First-principles data

Q: What does r2SCAN give for an arsenic-on-oxygen substitution in rhombohedral BaTiO₃?
A: The As–Ti nearest-neighbour bond length for charge -1 is 2.26 Å and the As dopant offset from the lattice site at q = -1 is 0.06 Å.